* ordered Ga0.875Al0.125As (F-43m), Zn_{i}, an ordered alloy: DD-RSH-CAM (remark: a lower state may be missing; a charge may not be stable; this method missed its lab check on levels) zero phonon line (hole capture at charge +1) 1.12 eV, relaxation energy (hole capture at charge +1) 0.46 eV, emission peak if radiative (hole capture at charge +1) 0.66 eV, emission width at 300 K (hole capture at charge +1) 0.37 eV
* initially bare Ir(100), after adsorbing 20.4 Cl per nm², 1.18 nm² cell: r2SCAN+rVV10 (remark: a rebuilt layer, which a real surface needn't reach; r2SCAN+rVV10's magnetism here may be an artefact) mean Bader charge (added Cl bonded to 1 Ir) -0.28 e, mean Cl-Ir bond length (added Cl bonded to 1 Ir) 2.261 Å
* transition-state structure for P diffusing into Al3Ti(110) (Al termination), 1.4 P atoms/nm², between its most stable site up to 2.15 Å deep and that 2.15 to 5 Å deep: rev-vdW-DF2 (remark: the saddle leads to a state with a displaced host atom) height of P above the clean surface's top atoms -3.49 Å, distance from P to the nearest Al 2.24 Å, distance from P to the nearest Ti 2.59 Å, Bader charge of P -2.58 e
* W2C (P-31m), Cr solute, rich limits set by the pure elements or spontaneous vacancies, ignoring other compounds: r2SCAN (remark: this method missed its lab check) equilibrium activation energy of diffusion by W vacancies, from its most stable site (W-rich) 4.03 eV, equilibrium activation energy of diffusion by W vacancies, from its most stable site (C-rich) 3.99 eV
* protonolysis reaction SiH3Br(g) + H2(g) → SiH4(g) + HBr(g): transition-state theory with Eckart tunneling on PW6B95-D3(BJ)//ωB97X-D3(BJ) (remark: the same calculation in ωB97M-V missed its lab check on rates) log10 of the rate constant in cm³ molecule⁻¹ s⁻¹ (100 °C, high-pressure limit) -41.9, log10 of the rate constant in cm³ molecule⁻¹ s⁻¹ (200 °C, high-pressure limit) -35.4, log10 of the rate constant in cm³ molecule⁻¹ s⁻¹ (300 °C, high-pressure limit) -31.2, log10 of the rate constant in cm³ molecule⁻¹ s⁻¹ (400 °C, high-pressure limit) -28.2
* cubic Y2O3 (Ia-3), N on O's site, charge +4, C1 symmetry: PBEsol at r2SCAN's lattice mean distance from N to 2 O neighbours (for the defect's N) 1.367 Å
* amorphous GaZnO_x (Ga/Zn = 5/1), Ga atom (bonded to 4 O; 2.84 Å from the defect) at an O vacancy holding one H (charge +1; as H on metal; the missing O was bonded to 2 Ga and 1 Zn; nearest metals Ga at 1.7 Å, Zn at 2.0 Å, Ga at 2.5 Å, Ga at 2.8 Å and Ga at 3.2 Å): r2SCAN (remark: such values missed their lab check; a learned potential made the glass) quadrupole coupling C_Q of ⁷¹Ga 24.8 MHz, field-gradient asymmetry η 0.44
* α-quartz SiO2(10-10) (vicinal silanol density 7.6 nm⁻²), C atom (in C2H6In; bonded to 3 H and In; one of 2 alike) of the adsorbed product of the step O-H* + InMe3 → O-InMe2* + CH4, coverage 0.76 per nm²: HSE06 ΔSCF on r2SCAN+rVV10 geometries (remark: not checked against measurements; the product may have lower forms) core-level C 1s binding-energy shift (relative to C bonded to 3 H and In in gaseous InMe3) 0.03 eV